Computed values

With r2SCAN+rVV10, we obtain for Li₂SrSiSe₄ in I4̄2m, No. 121 an incompressibility of 40 GPa.

Calculations on YNi4O8 in R-3m with DFT (r2SCAN) (remark: the magnetic order is undecided) yield a maximum atomic magnetic moment μ_max of 1.69 μ_B, a magnetisation μ0M of 0.08 T, a magnitude of the spin polarisation P at the Fermi energy of 100 % and a magnetic energy difference ΔE = E_other − EFM (lowest-energy other order) of -9 meV per magnetic atom.

With DFT (r2SCAN), we obtain for Bi₆IO₁₂ in R3̄, No. 148 an incompressibility of 70 GPa.

Calculations on Pb₅Bi₂S₈ in Cmcm, No. 63 with hybrid DFT (HSE06) yield a calculated bandgap of 0.96 eV.

Calculations on the Sc₃Ag₄Al₄(001) surface in Immm, No. 71 with DFT (r2SCAN) yield an electron work function of 3.53 eV.

Calculations on W₃Mo in Fm3̄m, No. 225 with DFT (r2SCAN) yield a net spin moment of 0.00 Bohr magnetons per atom.

Calculations on the V₈MoCr₂(101̄) surface in C2/m, No. 12 with DFT (r2SCAN) yield a specific surface energy of 2.68 J/m2.

With r2SCAN+rVV10, we obtain for Cs₂K₄Zn₂O₅ in P4₂/mnm, No. 136 (ISPIN = 1) a calculated Eg (direct) of 2.14 eV.